Q: What does r2SCAN+rVV10 give for a single Mn adatom on graphene under 3% of biaxial tension (remark: this method missed its lab check on metal adatoms)?
A: The Ead, free-atom reference (negative for exothermic adsorption) is -0.650 eV.

Task: estimate the ωB97M-V on a saddle from the learned potential OrbMol-v2 result for the gas-phase abstraction Al(CH3)3 + F → Al(CH2)(CH3)2 + HF (remark: not checked against measurements; DFT didn't confirm this saddle).
Answer: doublet transition-state energy without ZPE, relative to the free reactants -176.8 kJ/mol